First-principles data

We ran HSE06 on r²SCAN geometries on an O atom (bonded to 2 In, 1 Ga and 1 Zn; 3.24 Å from the defect) at an O vacancy holding one H (charge +1; as H on metal; the missing O was bonded to 2 Ga and 1 Zn; nearest metals Zn at 2.2 Å, Ga at 2.2 Å, Ga at 2.4 Å, Zn at 2.8 Å and Ga at 3.2 Å) in amorphous form of InGaZnO4 (remark: such values missed their lab check; a learned potential made the glass) and found that its quadrupole coupling C_Q of ¹⁷O is -3.31 MHz.